DFT results

| Crystal | Case | Method | Remark | Switching barrier [meV per 4-atom cell] |
|---|---|---|---|---|
| single layer of SnS-type SnS | +1% isotropic in-plane strain, all dipoles reversed in unison, cell fixed along the path | DFT-LDA | not checked against measurements | 2.13 |
| 2D GeSe (monolayer, SnS prototype) | +4% isotropic in-plane strain, all dipoles reversed in unison, cell fixed along the path | DFT-LDA | not checked against measurements | 44.51 |
| 2D GeS (monolayer, SnS prototype) | at -2% strain along the armchair axis with the other axis held, uniform polarization reversal at fixed lattice | DFT-LDA | not checked against measurements | 39.83 |
| 2D SnTe (monolayer, SnS prototype) | at +4% strain along the zigzag axis with the other axis held, uniform polarization reversal at fixed lattice | r2SCAN+rVV10 | not checked against measurements | 1.28 |